Relaxed structures from a DFT study of the aqueous cleavage of the Si-N bond of SiF3-NHSiH3 (a cluster model of silicon nitride) by H2F3⁻; 3 further explicit waters

They can include metastable forms and fragments. Learned potentials proposed many of the starting structures.

An intermediate (6 F, 12 H, 1 N, 3 O and 2 Si atoms, charge -1, singlet), relaxed in B3LYP-D4 in a continuum of water:
24
pbc="F F F"
F 0.473 1.85 -0.404
Si 1.754 0.865 -0.974
F 2.286 0.666 0.643
F 2.747 2.197 -1.19
N 0.59 -0.697 -0.667
Si -0.345 -1.342 -2.07
F 1.123 0.98 -2.543
F 2.939 -0.214 -1.504
F -1.709 -2.542 1.501
O -2.199 1.517 -0.047
O -1.741 -0.18 2.037
O 0.688 0.734 2.84
H 1.189 -1.44 -0.288
H -1.339 -0.331 -2.471
H -1.036 -2.563 -1.596
H 0.601 -1.692 -3.145
H 1.292 0.713 2.067
H -0.057 -0.478 0.1
H -2.578 1.112 -0.842
H -1.26 1.688 -0.272
H -1.97 0.397 1.264
H -0.85 0.134 2.346
H -1.709 -1.548 1.705
H 1.112 0.173 3.507
